one absorbed water molecule (undissociated or split into a hydroxyl pair) in amorphous InGaZnO4 at a reduced mass density of 5.53 g/cm³, at a site beside a void where it rests at charge 0 as two hydroxyls, with O bonded to Zn at 1.92 Å, In at 2.13 Å, and O bonded to Zn at 1.89 Å, Zn at 1.93 Å | DFT-r2SCAN (remark: a learned potential made the glass; not checked against measurements, and a related check on crystals missed; one site in one model) | dissociation energy ΔE_diss (intact molecule → two hydroxyls) -0.32 eV
absorbed moisture (a single H2O, molecular or as two -OH groups) in amorphous indium-gallium-zinc oxide with a metal atom ratio of 4:1:1, average over sites adjacent to voids | HISS (remark: a learned potential made the glass; not checked against measurements, and a related check on crystals missed) | dissociation energy ΔE_diss (intact molecule → two hydroxyls) -0.82 eV
one added water molecule (whole or as two hydroxyls) in amorphous In-Ga oxide (In:Ga = 1:2), mean over sites beside voids | DFT-HSE06 (remark: a learned potential made the glass; not checked against measurements, and a related check on crystals missed) | dissociation energy ΔE_diss (intact molecule → two hydroxyls) -0.79 eV
one added water molecule (whole or as two hydroxyls) in amorphous In-Ga oxide (In:Ga = 3:1), at a site beside a void where it rests at charge 0 as two hydroxyls, with O bonded to Ga at 1.95 Å, In at 2.14 Å, In at 2.30 Å, and O bonded to Ga at 1.88 Å, In at 2.24 Å | DFT-r2SCAN (remark: a learned potential made the glass; not checked against measurements, and a related check on crystals missed; one site in one model; includes a lasting rearrangement of the glass) | dissociation energy ΔE_diss (intact molecule → two hydroxyls) -0.52 eV
one added water molecule (whole or as two hydroxyls) in amorphous In-Ga-Zn oxide (In:Ga:Zn = 1:2:1), at a site beside a void where it rests at charge 0 as two hydroxyls, with O bonded to Ga at 1.88 Å, Ga at 1.90 Å, and O bonded to Ga at 1.98 Å, Ga at 2.00 Å | DFT-HSE06 (remark: a learned potential made the glass; not checked against measurements, and a related check on crystals missed; one site in one model) | dissociation energy ΔE_diss (intact molecule → two hydroxyls) -0.56 eV
absorbed moisture (a single H2O, molecular or as two -OH groups) in amorphous indium-gallium-zinc oxide with a metal atom ratio of 2:3:1, at a site beside a void where it rests at charge 0 as two hydroxyls, with O bonded to Ga at 1.93 Å, In at 2.21 Å, and O bonded to Zn at 2.04 Å, In at 2.19 Å | HISS (remark: a learned potential made the glass; not checked against measurements, and a related check on crystals missed; one site in one model) | dissociation energy ΔE_diss (intact molecule → two hydroxyls) -1.07 eV
one added water molecule (whole or as two hydroxyls) in amorphous Ga-Zn oxide (Ga:Zn = 1:1), at a site beside a void where it rests at charge 0 as two hydroxyls, with O bonded to Ga at 1.85 Å, Zn at 1.99 Å, Zn at 2.49 Å, and O bonded to Ga at 1.98 Å, Zn at 2.01 Å, Zn at 2.09 Å | HSE06 (relaxed in HSE06) (remark: a learned potential made the glass; not checked against measurements, and a related check on crystals missed; one site in one model; includes a lasting rearrangement of the glass) | dissociation energy ΔE_diss (intact molecule → two hydroxyls) -0.26 eV
one added water molecule (whole or as two hydroxyls) in amorphous In-Zn oxide (In:Zn = 1:2), at a site beside a void where it rests at charge 0 as two hydroxyls, with O bonded to Zn at 1.96 Å, Zn at 1.99 Å, In at 2.21 Å, and O bonded to Zn at 1.95 Å, Zn at 2.11 Å | HSE06 (relaxed in HSE06) (remark: a learned potential made the glass; not checked against measurements, and a related check on crystals missed; one site in one model) | dissociation energy ΔE_diss (intact molecule → two hydroxyls) -0.13 eV
one added water molecule (whole or as two hydroxyls) in amorphous In-Ga oxide (In:Ga = 1:5), at a site beside a void where it rests at charge 0 as two hydroxyls, with O bonded to Ga at 1.92 Å, Ga at 2.02 Å, and O bonded to In at 2.18 Å, In at 2.21 Å | DFT-HSE06 (remark: a learned potential made the glass; not checked against measurements, and a related check on crystals missed; one site in one model) | dissociation energy ΔE_diss (intact molecule → two hydroxyls) -0.88 eV
one added water molecule (whole or as two hydroxyls) in amorphous In-Zn oxide (In:Zn = 1:5), at a site beside a void where it rests at charge 0 as two hydroxyls, with O bonded to Zn at 1.98 Å, Zn at 2.01 Å, In at 2.25 Å, and O bonded to Zn at 1.98 Å, In at 2.24 Å | HSE06 (relaxed in HSE06) (remark: a learned potential made the glass; not checked against measurements, and a related check on crystals missed; one site in one model) | dissociation energy ΔE_diss (intact molecule → two hydroxyls) -0.85 eV
amorphous Ga2O3 after uptake of one water molecule (molecular, or dissociative to give two OH), at a site beside a void where it rests at charge 0 as two hydroxyls, with O bonded to Ga at 1.92 Å, Ga at 1.94 Å, and O bonded to Ga at 1.88 Å, Ga at 1.95 Å | HSE06 (relaxed in HSE06) (remark: a learned potential made the glass; not checked against measurements, and a related check on crystals missed; one site in one model) | dissociation energy ΔE_diss (intact molecule → two hydroxyls) -0.64 eV
one added water molecule (whole or as two hydroxyls) in amorphous Ga-Zn oxide (Ga:Zn = 5:1), at a site beside a void where it rests at charge 0 as two hydroxyls, with O bonded to Ga at 1.90 Å, Ga at 1.93 Å, Zn at 2.18 Å, and O bonded to Ga at 1.89 Å | HSE06 (relaxed in HSE06) (remark: a learned potential made the glass; not checked against measurements, and a related check on crystals missed; one site in one model; includes a lasting rearrangement of the glass) | dissociation energy ΔE_diss (intact molecule → two hydroxyls) -0.03 eV
one added water molecule (whole or as two hydroxyls) in amorphous In-Zn oxide (In:Zn = 1:1), at a site beside a void where it rests at charge 0 as two hydroxyls, with O bonded to Zn at 1.96 Å, In at 2.11 Å, and O bonded to In at 2.22 Å, In at 2.23 Å, In at 2.55 Å | DD-PBE0 (remark: a learned potential made the glass; not checked against measurements, and a related check on crystals missed; one site in one model) | dissociation energy ΔE_diss (intact molecule → two hydroxyls) -0.49 eV
one added water molecule (whole or as two hydroxyls) in amorphous In-Ga-Zn oxide (In:Ga:Zn = 2:1:1), at a site beside a void where it rests at charge 0 as two hydroxyls, with O bonded to Zn at 2.06 Å, In at 2.11 Å, and O bonded to Ga at 1.85 Å, Zn at 2.04 Å | DFT-HSE06 (remark: a learned potential made the glass; not checked against measurements, and a related check on crystals missed; one site in one model) | dissociation energy ΔE_diss (intact molecule → two hydroxyls) -0.41 eV
absorbed moisture (a single H2O, molecular or as two -OH groups) in amorphous indium-gallium-zinc oxide with a metal atom ratio of 3:2:1, at a site beside a void where it rests at charge 0 as two hydroxyls, with O bonded to Ga at 1.88 Å, In at 2.24 Å, and O bonded to Ga at 1.98 Å, In at 2.19 Å, In at 2.37 Å | HSE06 (relaxed in HSE06) (remark: a learned potential made the glass; not checked against measurements, and a related check on crystals missed; one site in one model) | dissociation energy ΔE_diss (intact molecule → two hydroxyls) -0.83 eV
one added water molecule (whole or as two hydroxyls) in amorphous In-Ga-Zn oxide (In:Ga:Zn = 3:1:1), mean over sites beside voids | DFT-HSE06 (remark: a learned potential made the glass; not checked against measurements, and a related check on crystals missed) | dissociation energy ΔE_diss (intact molecule → two hydroxyls) -0.48 eV
one added water molecule (whole or as two hydroxyls) in amorphous In-Ga oxide (In:Ga = 1:1), at a site beside a void where it rests at charge 0 as two hydroxyls, with O bonded to In at 2.16 Å, In at 2.16 Å, Ga at 2.17 Å, and O bonded to Ga at 2.09 Å, In at 2.18 Å | DD-PBE0 (remark: a learned potential made the glass; not checked against measurements, and a related check on crystals missed; one site in one model) | dissociation energy ΔE_diss (intact molecule → two hydroxyls) -0.07 eV
absorbed moisture (a single H2O, molecular or as two -OH groups) in amorphous indium-gallium-zinc oxide with a metal atom ratio of 5:1:6, at a site beside a void where it rests at charge 0 as two hydroxyls, with O bonded to Zn at 2.01 Å, Zn at 2.18 Å, In at 2.21 Å, and O bonded to Ga at 2.04 Å, In at 2.35 Å, Zn at 2.38 Å | HISS (remark: a learned potential made the glass; not checked against measurements, and a related check on crystals missed; one site in one model; includes a lasting rearrangement of the glass) | dissociation energy ΔE_diss (intact molecule → two hydroxyls) -0.57 eV
one added water molecule (whole or as two hydroxyls) in amorphous Ga-Zn oxide (Ga:Zn = 2:1), at a site beside a void where it rests at charge 0 as two hydroxyls, with O bonded to Zn at 2.03 Å, Zn at 2.10 Å, Zn at 2.11 Å, and O bonded to Ga at 1.88 Å, Zn at 2.09 Å | DFT-HSE06 (remark: a learned potential made the glass; not checked against measurements, and a related check on crystals missed; one site in one model) | dissociation energy ΔE_diss (intact molecule → two hydroxyls) -0.26 eV
one added water molecule (whole or as two hydroxyls) in amorphous Ga-Zn oxide (Ga:Zn = 1:2), at a site beside a void where it rests at charge 0 as two hydroxyls, with O bonded to Ga at 1.92 Å, Zn at 2.13 Å, Zn at 2.16 Å, and O bonded to Ga at 1.86 Å, Zn at 2.16 Å | HISS (remark: a learned potential made the glass; not checked against measurements, and a related check on crystals missed; one site in one model) | dissociation energy ΔE_diss (intact molecule → two hydroxyls) -0.10 eV
one added water molecule (whole or as two hydroxyls) in amorphous In-Ga-Zn oxide (In:Ga:Zn = 3:1:2), at a site beside a void where it rests at charge 0 as two hydroxyls, with O bonded to Ga at 1.86 Å, Zn at 2.02 Å, and O bonded to In at 2.11 Å, In at 2.33 Å | DFT-HSE06 (remark: a learned potential made the glass; not checked against measurements, and a related check on crystals missed; one site in one model) | dissociation energy ΔE_diss (intact molecule → two hydroxyls) -0.73 eV